Computed values

At the DD-PBE0 on HSE06 geometries level, Ir on Al's site in alpha-Al2O3 (space group R-3c) (charge +1, spin 1/2, about C3 symmetry, nucleus: Al with 6 O at 1.84 to 1.99 Å, 3.57 Å from the atom with the most spin, mean of 3 alike) (remark: the isotropic part lacks core polarization) shows an isotropic ²⁷Al HFCC of 1.37 MHz and an axial part b of the aluminum-27 hyperfine interaction (A∥ = A_iso + 2b) of 0.69 MHz.
At the r2SCAN-D4/SMD//B3LYP-D4 with 12 explicit outer waters level, the complexation equilibrium [Sn(C6H4O2)(H2O)2](aq) + C6H4O2²⁻(aq) ⇌ [Sn(C6H4O2)2]²⁻(aq) + 2 H2O (ligand, in any protonation state: catecholate) (remark: the same calculation in ωB97M-V/SMD missed its lab check; the method's mean absolute error on like measurements is 2.9 log units) shows a lg K for complex formation at 25 °C of 8.4.
At the r2SCAN+rVV10 level, the reaction N-H* + N-AlMe(OiPr)* → (N)2Al(OiPr)* + CH4 (later ligand exchange; following N-H* + AlMe2(OiPr) → N-AlMe(OiPr)* + CH4; the grafted Al is bonded to one N and two NH2 of the surface) on β-Si3N4(0001) terminated with 6.0 NH2 and 6.0 NH groups per nm² (1.50 nm² cell) (remark: other bonds change too) shows a zero-point vibrational energy correction to the activation barrier of -0.11 eV and a ΔZPE (reactants → separated products) of -0.06 eV.
According to r2SCAN on HSE06 geometries, N on O's site next to S on O's site in alpha-quartz SiO2 (space group P3221) (charge 0, spin 1/2, about C1 symmetry, nucleus: O with 2 Si at 1.60 to 1.61 Å, 5.37 Å from the atom with the most spin) (remark: in a test radical the isotropic part was over 25% off the all-electron value) has an isotropic ¹⁷O HFCC of -3.16 MHz and an anisotropic ¹⁷O hyperfine coupling constant b (A∥ = a + 2b) of -1.86 MHz.
According to r2SCAN ΔSCF on r2SCAN+rVV10 geometries, a surface Co atom (bonded to 7 Si, and to Cl and Mo of the adsorbate; 0.4 Å below the adsorbate-free surface's top heavy atom) beside reacted MoOCl4 (split into Cl2MoO (on Co and Si), Cl (on Si) and Cl (on Co and Si)) on bare CoSi2(111) slab whose topmost trilayer is Si–Co–Si (coverage 0.91 per nm²) (remark: its lab check passed, but had no case like this; other products may be lower) has a ΔBE(Co 2p3/2) vs. the substrate peak of -0.09 eV, an initial-state term of ΔE_B(Co 2p3/2) relative to the substrate line of 0.17 eV and a relaxation contribution to the Co 2p3/2 chemical shift with respect to the substrate peak of -0.26 eV.
According to PBEsol on HSE06 geometries, an O vacancy with added H (charge +3; 0.5 Å into the amorphous HfO2 from the interface; nearest its centre are H at 0.0 Å, O at 1.0 Å and Si at 2.4 Å) in a stack of HfO2 on Si(001) (remark: atoms' shifts narrowly missed their lab check; one small model of the interface; includes a wider rearrangement of the stack; atoms move off their sites; the passivant doesn't stay bonded at the defect) has a defect-induced initial-state Si 2p core-level shift for one atom 3.1 Å from the defect center of 0.24 eV, a defect-induced initial-state O 1s core-level shift for one atom 3.4 Å from the defect center of -0.14 eV, a defect-induced initial-state O 1s core-level shift for one atom 3.5 Å from the defect center of 0.83 eV, a defect-induced initial-state Si 2p core-level shift for one atom 3.5 Å from the defect center of 0.14 eV, a defect-induced initial-state Si 2p core-level shift for one atom 3.6 Å from the defect center of 0.38 eV and a defect-induced initial-state Si 2p core-level shift for one atom 3.8 Å from the defect center of 0.19 eV.
At the PBE0-D3(BJ)/SMD//B3LYP-D4 level, the BN cluster model B(NH2)2–NHB(NH2)2 undergoing B–N bond cleavage by H3PO4 (aq) (3 further explicit waters, etchant at 1 mol/L, associative path) (remark: this method missed its lab check; probably overstates the barrier, as another protonated group would leave first) shows a free energy of activation ΔG_act (25 °C, max. rise from reactants or any prior minimum) of 51.1 kJ mol⁻¹ and a log₁₀(k_TST/s⁻¹) per bond (25 °C, [etchant] = 1 M) of 3.8.
According to LAK on r2SCAN geometries, Si (Fd-3m) with Se on 3.12% of the Si sites (1.5×10²¹ cm⁻³) (periodic array of neutral dopants, at the undoped r2SCAN lattice, no spin-orbit coupling) (remark: not checked against measurements; its carriers are neither clearly free nor bound; the conduction band edge is ill-defined) has an E(lowest split CBM level, doped) − E_CBM(undoped) of -0.389 eV, a spectral weight of the lowest CBM-derived level of 57 %, a change in energy on doping of the second-lowest level arising from the conduction band edge splitting of 0.196 eV and a spectral weight of the second-lowest sublevel of the split CBM of 38 %.
At the transition-state theory on HSE06-D3(BJ)//r2SCAN+rVV10 level, the etch step (*Ge)GeH3 + HCl(g) → *GeH + GeH3Cl(g) (HCl breaking the last Ge-Ge back bond) on Ge(111), with one H on each top Ge atom (1.25 nm² cell) (remark: r2SCAN+rVV10 missed its lab check on barriers) shows a log10 of the forward rate per vacant site (s⁻¹) from the gas at a reactant partial pressure of 1 Torr and 25 °C of -22.0, a log10 of the forward rate per vacant site (s⁻¹) from the gas at a reactant partial pressure of 1 Torr and 250 °C of -11.6, a log10 of the forward rate per vacant site (s⁻¹) from the gas at a reactant partial pressure of 1 Torr and 600 °C of -5.9, a log₁₀[k(25 °C)/s⁻¹] for reaction from the adsorbed complex of -16.8 and a log₁₀[k(250 °C)/s⁻¹] for reaction from the adsorbed complex of -5.5.
According to ωB97M-V/C-PCM//B3LYP-D4, Si-N bond scission by aqueous H3PO4 in SiF3-NHSiF3 (a model cluster for Si3N4) (3 further explicit waters, etchant at 1 mol/L, associative path) (remark: this method missed its lab check; the change with temperature is unreliable; ωB97M-V's Si-N barriers are far below those from measured etch rates) has a log₁₀(k_TST/s⁻¹) per bond (80 °C, [etchant] = 1 M) of 5.4 and a log₁₀(k_TST/s⁻¹) per bond (160 °C, [etchant] = 1 M) of 5.0.
According to r²SCAN, an O atom (bonded to 4 In; 3.17 Å from the defect) at an O vacancy (charge +2; the missing O was bonded to 2 In and 1 Ga; nearest metals Ga at 2.1 Å, In at 2.2 Å, In at 2.3 Å, In at 3.1 Å and Zn at 3.4 Å) in amorphous In-Ga-Zn oxide (In:Ga:Zn = 3:1:1) (remark: such values missed their lab check; a learned potential made the glass) has a ¹⁷O C_Q of 1.69 MHz and a η (EFG) of 0.74.
According to r²SCAN, an O atom (bonded to 3 Ga; 3.00 Å from the defect) at an O vacancy (charge +2; the missing O was bonded to 3 Ga; nearest metals Ga at 2.0 Å, Ga at 2.1 Å, Ga at 2.7 Å, Ga at 2.7 Å and Zn at 3.2 Å) in a-GaZnO (Ga:Zn = 5:1) (remark: such values missed their lab check; a learned potential made the glass) has a ¹⁷O C_Q of 4.85 MHz and a η (EFG) of 0.53.